DFT results

Crystal  Space group  Theory  Calculated smallest direct band-gap energy E<sub>g</sub>,dir [eV]
Na3Ce2TiSe6  C2/m  HSE06  2.18